r2SCAN predicts that ScIn3AlN5 (space group Imm2) has a directional harmonic mean hole mass ⟨1/mh*⟩⁻¹ of 0.733 mₑ, a Voigt–Reuss–Hill shear modulus of 59.39 GPa, a Young's modulus (Voigt–Reuss–Hill average) of 157.8 GPa, a ν (Hill average) of 0.328 and a polycrystalline longitudinal elastic wave velocity vl of 6.393 km s⁻¹. G0W0+BSE gives CsCl-type cesium bromide (-0.8% biaxial strain in the (110) plane) a binding energy Eb of the lowest-energy direct exciton of 0.563 eV, a lowest optically allowed excitonic transition energy of 6.430 eV and a real part of the complex refractive index at 589 nm with excitonic effects of 1.772. As measured, unstrained CsBr (Pm-3m) has a refractive index of 1.69 (at 540 nm). PBEsol gives SrMnAl6 (space group P4/mmm) a net spin moment of 0.32 μ_B/atom. MGGAC gives CaSnC2O6 (space group R-3) (+3% biaxial strain in the (0001) plane) (remark: doubtful) an average electron effective mass of 1.51 mₑ. MACE-MPA-0 (machine-learned potential) gives CrNi2Sn (space group Pm-3m) (remark: not the ground state) a bulk modulus B of 129 GPa. MS2 gives Cu2GeAs2 (space group I-42d) a V/N of 18.3 A^3/atom. HSE06 gives Li2C2N2SeS (space group P1) (P1 order with 67% unlike pairs) a V/N of 22.2 A^3/atom. optPBE-vdW predicts that Pt5Si2 (space group C2/c) has a DOS within ~0.4 eV of EF of 0.388 states/eV per atom. LDA gives AuInSe2 (space group I-42d) a ΔHf of -0.17 eV/atom. MACE-MPA-0 (machine-learned potential) predicts that VFe2Ni3 (space group P4/mmm) has a ΔHf of -0.08 eV/atom. r2SCAN gives In6Al2O (space group Fm-3m) a V/N of 22.7 A^3/atom. PBEsol predicts that Cu12Ga3Ge (space group Fmm2) has a DOS within ~0.4 eV of EF of 0.299 states/eV per atom. PBE0-1/3 predicts that K2AuAgTe2 (space group C2/m) has a computed minimum direct band gap of 3.221 eV and a median photon energy hν for optical transitions of 5.994 eV. r2SCAN predicts that Nb3SnGe5 (space group C2) has a mean Nb-site bond distance (CN = 10) of 2.844 Å. r2SCAN predicts that FeNi2B (space group Pnma) has a DOS within ~0.4 eV of EF of 0.592 states/eV per atom, a spin polarisation of the electronic states near the Fermi level of -43.36 % and a maximum local spin moment of 2.774 μ_B. BEEF-vdW gives Hg7Se6Te (space group R3m) (at 1.5 GPa) a V/N of 31.6 A^3/atom.